Calculations on Pu2CeNaS4 in P2/m, No. 10 with DFT (r2SCAN) yield a V/N of 23.5 Å3/atom.

With r2SCAN+rVV10, we obtain for CuSe6Cl2 in P-1, No. 2 a V/N of 24.9 Å3/atom.

With DFT (r2SCAN), we obtain for CuRuCoTa in Pmmm, No. 47 a V/N of 13.3 Å3/atom.

Calculations on Bi2RhCoHf2 in Pm, No. 6 with DFT (r2SCAN) yield a V/N of 20.6 Å3/atom.

With DFT (r2SCAN), we obtain for Cu9S8 in Fm-3m, No. 225 a V/N of 16.5 Å3/atom.

With r2SCAN+rVV10, we obtain for BiLa6As3Te2 in C2/m, No. 12 a V/N of 31.9 Å3/atom.

Calculations on C16H12Cl4CuN2O5 in P-1, No. 2 with r2SCAN+rVV10 yield a V/N of 11.2 Å3/atom.

Calculations on CsTlGeTe5 in I4/mcm with r2SCAN+rVV10 yield a V/N of 34.6 Å3/atom.

With DFT (r2SCAN), we obtain for Pt2CoS4 in Imma, No. 74 a V/N of 16.6 Å3/atom.

Calculations on AlIrFeZr in F-43m, No. 216 with DFT (r2SCAN) yield a V/N of 14.8 Å3/atom.

Calculations on VNiNa2F7 in Imma, No. 74 with r2SCAN+U yield a V/N of 12.5 Å3/atom.

Calculations on LiTlZnCl4 in P21/m with r2SCAN+rVV10 yield a V/N of 24.2 Å3/atom.